Simulation summary

1. Sr$_{2}$Ni$_{3}$, (100) surface slab, about 8 Å thick, with barium in place of the outermost strontium: DFT-PBEsol net magnetic moment μ 0.13 μB per atom
2. MnCrIr$_{6}$ [P$\bar{6}$m2]: DFT-HSE06 net magnetic moment μ 0.54 μB per atom
3. orthorhombic YFeO3 [Pnma]: DFT-PBEsol net magnetic moment μ 0.56 μB per atom
4. CeRuAsO [P4/nmm]: DFT (LDA) net magnetic moment μ 0.15 μB per atom
5. CoCrP$_{2}$(010) surface [P2$_{1}$/m], thickness t = 9.2 Å: DFT-r2SCAN net magnetic moment μ 0.40 μB per atom
6. L21 DyAg2In, (110) face, film thickness 4.9 Å: DFT-r2SCAN net magnetic moment μ 1.17 μB per atom
7. VFeSb [P63/mmc], (11-20) surface, 6.5 Å film: DFT-PBEsol (remark: doubtful) net magnetic moment μ 0.27 μB per atom
8. FeCoPd$_{2}$As$_{2}$ [P$\bar{4}$m2]: DFT-r2SCAN (remark: doubtful) net magnetic moment μ 0.17 μB per atom